## Li5Cu (Amm2)
LDA results
remark: doubtful: it includes the strain energy of another functional's geometry
formation energy: 0.04 eV atom⁻¹

## Sr6RhGa2 (P-62m)
PET-OMAD-S (machine-learned potential) results
formation energy: -0.23 eV atom⁻¹

## SnGeBi4Te8 (P2/m), sheet, 1 layer
r²SCAN+rVV10 results
formation energy: -0.19 eV atom⁻¹

## Cs2AgAuCl2F4 (Fmmm)
SevenNet-l3i5+D3(BJ) (machine-learned potential) results
formation energy: -1.61 eV atom⁻¹

## In3GaSc2P6 (C222)
PBEsol results
formation energy: -0.43 eV atom⁻¹

## HgZnSSe (Cm)
vdW-DF-C09 results
formation energy: -0.46 eV atom⁻¹

## LaIr4Ge6 (I-42m)
optB88-vdW results
remark: doubtful: it includes the strain energy of another functional's geometry
formation energy: -0.36 eV atom⁻¹

## La2Cu2AlGa5 (Amm2)
r2SCAN results
formation energy: -0.58 eV atom⁻¹

## YSiGeTaO8 (I-4m2)
MACE-MPA-0 (machine-learned potential) results
formation energy: -2.81 eV atom⁻¹

## PbSe2 (lead diselenide) (Pa-3)
SevenNet-l3i5 (machine-learned potential) results
formation energy: -0.31 eV atom⁻¹

## SrCaZrPbO6 (R3)
HSE06 results
formation energy: -2.55 eV atom⁻¹

## La6Ag5Al (Cmmm)
optPBE-vdW results
remark: doubtful: it includes the strain energy of another functional's geometry
formation energy: -0.32 eV atom⁻¹